formula; symmetry; theory; result
monoclinic Al₃CuHf₂; Cm; r2SCAN meta-GGA; "average QTAIM charge of Hf 1.16 e; average QTAIM charge of Cu -1.80 e; average QTAIM charge of Al -0.17 e"
cubic monocalcium silicate perovskite; Pm3̄m; GW (G₀W₀@r2SCAN); "calculated minimum vertical gap between the valence and conduction bands 8.27 eV; Z_VBM 0.81; QP weight at the CBM 0.85"
cubic Al₂La₆N; Fm3̄m; r2SCAN meta-GGA; "per-atom electron population of the occupied N(2p) states 3.7; occupied N 2p band center relative to the Fermi level -3.92 eV"
tetragonal CoPd₂Pt₂; I4/mmm; r2SCAN meta-GGA; E_f -0.11 eV atom⁻¹
tetragonal CoGe₂LaNi; I4̄m2; r2SCAN meta-GGA; "Drude plasma frequency 4.44 eV; Fermi velocity v_F (rms) 5.46 ×10⁵ m/s; resistivity–mean free path product (ρλ) 14.5 ×10⁻¹⁶ Ω m²; smallest principal plasma frequency 4.06 eV; plasma frequency along the direction where it is highest 5.12 eV; best-axis ρλ 11.2 ×10⁻¹⁶ Ω m²"
monoclinic Ba₂Cu₂HfSe₅; C2/m; r2SCAN+rVV10; "ratio of bulk to shear moduli (K/G) 1.87; longitudinal speed of sound 3.73 km/s; transverse acoustic velocity 2.08 km/s; mean sound velocity v_m 2.32 km/s; characteristic Debye temperature Θ 238 K; minimum lattice thermal conductivity κ_min 0.52 W/m·K"
triclinic Fe₂(NH₃)₁₀OCl₄·8NH₃; P1̄; r2SCAN+U+rVV10; "hydrostatic pressure coefficient of the energy gap -39.9 meV/GPa; calculated volumetric deformation potential of the energy gap 0.58 eV; calculated rate of change of the minimum vertical gap with the natural logarithm of volume 0.57 eV; slope of ln(magnetic moment) vs. ln(volume) 0.00; K 14.4 GPa"
orthorhombic Ge₂Se₂SnTe; Cmc2₁; r2SCAN + spin-orbit coupling; "valence-band spin splitting 34 meV; SOC-induced conduction-band spin splitting 78 meV"
Ba3GaPu2O9; P-3m1; r2SCAN meta-GGA; volume 15.1 Å^3/atom
CaBe2Ge2-type GdIr₂Si₂; -; r2SCAN meta-GGA; "per-atom electron population of the occupied Si(3p) states 2.7; occupied Si 3p band center relative to the Fermi level -4.26 eV"
Y2Ag5Al5; Pmmm; r2SCAN meta-GGA; "L* (CIELAB colour) 78; CIE a* -1; CIELAB b* -1; CIELAB chroma C* 2"
trigonal In₃La₉N₂; P3̄m1; r2SCAN meta-GGA; magnetic moment per atom 0.12 Bohr magnetons per atom
orthorhombic EuMgSi; Pnma; r2SCAN+U; site-averaged Eu spin moment (incl. induced contributions) 6.99 μB
K5EuTaP4; Cc; HSE06 hybrid DFT; calculated band gap E_g 1.75 eV
triclinic C₁₆H₁₂AgClN₂O₄S; P1̄; r2SCAN+rVV10 shifted to the HSE06 gap; "long-wavelength refractive index 1.83; ε_∞ 3.35; index of refraction at 589 nm 1.89; optical birefringence (λ → ∞) 0.239; birefringence value (Δn) at λ = 589 nm 0.283; constringence 20"
SrAgZn; Imm2; r2SCAN meta-GGA; DOS(E_F) 0.54 per eV per atom
monoclinic CrO₃ (chromic anhydride); C2/c; r2SCAN+rVV10; first-neighbor distance r(Cr–O) 1.55 Å
tetragonal Mn₃Pd₁₂Te; P4/mmm; r2SCAN meta-GGA; "Mn-projected spin moment magnitude from a calculation with spin-orbit coupling 4.18 μB; net spin moment with SOC 14.93 μB per formula unit"
orthorhombic Ac₃Bi₂Te; Immm; r2SCAN+rVV10; "ε′(633 nm) 11; imaginary part of the dielectric function at 633 nm 6.1"
NaCl-type cerium monoarsenide; -; r2SCAN+rVV10; "L* (CIELAB colour) 67; CIE a* 1; CIELAB b* 0.00; CIELAB chroma C* 1"
K2S; Fm-3m; r2SCAN+rVV10; "average QTAIM charge of K 0.78 e; average QTAIM charge of S -1.55 e"
cubic BNi₆Sn₂; Fm3̄m; r2SCAN meta-GGA; "per-atom electron population of the occupied B(2p) states 2.7; occupied B 2p band center relative to the Fermi level -4.97 eV"
monoclinic Br₄F₂HfRb₂; C2/m; r2SCAN+rVV10 shifted to the HSE06 gap; "principal refractive index at 589 nm (axis inclined 51° to c) 1.69; refractive index at 589 nm in a direction 38° from the a axis 1.84; n (E ∥ b, λ = 589 nm) 1.85"
monoclinic FeKO₈Pd₃; Cm; r2SCAN meta-GGA; "first-neighbor distance r(Fe–O) 1.91 Å; first-neighbor distance r(Pd–O) 1.96 Å; first-neighbor distance r(K–O) 2.87 Å"